Calculated properties

compound & symmetry & functional & result \\
\hline
YLa$_{4}$P$_{5}$ & I4/m & r2SCAN+rVV10 & V/N 26.7 Å³ per atom \\
La3IrAg2 & Cmmm & r2SCAN meta-GGA & Drude plasma energy ħΩ_p 3.34 eV; root mean square (RMS) electron velocity on the Fermi surface 3.56 ×10⁵ m/s; ρ·λ 17.1 ×10⁻¹⁶ Ω m²; smallest principal plasma frequency 2.93 eV; highest plasma frequency ω$_{p}$ in any direction 3.95 eV; resistivity × MFP along the best axis 12.3 ×10⁻¹⁶ Ω m² \\
Y2PdAg & P21/m & r2SCAN meta-GGA & λ$_{dip}$ (reflectance) 400 nm; dip reflectivity R$_{dip}$ 33 % \\
Ni$_{12}$TaSi$_{3}$ & P4/mmm & r2SCAN meta-GGA & resistivity × MFP, worst axis 112 ×10⁻¹⁶ Ω m² \\
Sn$_{6}$Ag$_{6}$Sr & Immm & r2SCAN meta-GGA & unscreened Drude ħω_p 4.84 eV; lowest principal unscreened plasma frequency 4.40 eV; lowest plasmon energy 11.63 eV; localized surface plasmon resonance quality factor −ε$_{1}$/ε$_{2}$ at 633 nm 0.48; percentage of solar radiation absorbed by an opaque slab 29 %; luminous transmittance of a 10 nm thick film 17 % \\
LiZn(CO$_{3}$)(OH) & Pmn2$_{1}$ & HSE06 hybrid DFT & theoretical band gap 5.93 eV \\
CdNa$_{6}$F$_{8}$ & Fm-3m & r2SCAN shifted to the HSE06 gap & threshold energy for direct absorption of 10 per micrometer 8.12 eV; 589 nm absorption coefficient due to k-conserving transitions 0.00 per μm; ideal solar cell efficiency η (thickness L = 0.5 μm, direct absorption) 0.0 % \\
InB$_{5}$O$_{10}$H$_{2}$ & C2 & r2SCAN with spin–orbit coupling & valence-band spin splitting Δ$_{v}$ 3 meV; spin splitting of the conduction band 0.00 meV \\
Ga$_{3}$Cu$_{2}$La$_{2}$ & C2/m & r2SCAN meta-GGA & Cu NQCC (absolute value) 8.02 MHz; highest-frequency Cu NQR line 4.07 MHz \\
ZnCd$_{4}$Ca$_{3}$O$_{8}$ & C2/m & r2SCAN meta-GGA & formation energy per atom -2.01 eV per atom \\
RbAgYCl6 & C2 & HSE06 hybrid DFT & highest Ag on-site moment magnitude within atom-centered spheres 0.43 Bohr magnetons; highest Cl on-site moment magnitude within atom-centered spheres 0.13 Bohr magnetons \\
FeSrF$_{6}$ & P-1 & r2SCAN+U shifted to the HSE06 gap & theoretical absorption onset energy minus bandgap 0.16 eV; threshold energy for direct absorption of 10 per micrometer 3.91 eV; 589 nm absorption coefficient due to k-conserving transitions 0.31 per μm; ideal solar cell efficiency η (thickness L = 0.5 μm, direct absorption) 14.7 % \\
Cu$_{5}$Mg$_{3}$ & Cmmm & r2SCAN meta-GGA & interband ε$_{2}$ at 3 eV 6.6; interband ε$_{2}$ at 5 eV 3.7 \\
WMgSrBaO$_{6}$ & F-43m & r2SCAN meta-GGA & energy above the convex hull 11 meV/atom; cohesive energy of the solid 6.06 eV per atom; crystal density 6.82 g/cm³; E$_{form}$ (SOC) -2.998 eV per atom \\
CuYCaAs$_{2}$ & P6$_{3}$mc & r2SCAN meta-GGA & modulus of rigidity 48.4 GPa; Young's modulus of elasticity 119 GPa; lateral contraction ratio ν 0.23; crystal density 5.19 g/cm³; B 71.0 GPa; A^U 0.13 \\
Ru$_{3}$VNb$_{2}$ & Pmma & r2SCAN meta-GGA & unscreened Drude ħω_p 4.20 eV; lowest principal unscreened plasma frequency 2.12 eV; lowest plasmon energy 10.71 eV; percentage of solar radiation absorbed by an opaque slab 37 %; luminous transmittance of a 10 nm thick film 10 %; bandwidth of hyperbolic dispersion 0.00 eV \\